DFT results

Formula	Space group	Theory	Remark	Net magnetic moment [μB/atom]
Lu3In3GeF22	R-3	DFT-r2SCAN	-	0.0
YBiH2	P63/mmc	DFT-r2SCAN	-	0.0
AlVBPO8	P2	DFT-r2SCAN	-	0.0
SbIO2F4	P-1	r²SCAN+D4	-	0.0
CeThOs4B4	F222	DFT-r2SCAN	the magnetic order is undecided	0.1
NaSn4(PO4)3	R3c	r²SCAN+rVV10	-	0.0
LiMgNiSi	F-43m	DFT-r2SCAN	-	0.0
Li2ZnGa	P63/mmc	r²SCAN+rVV10	-	0.0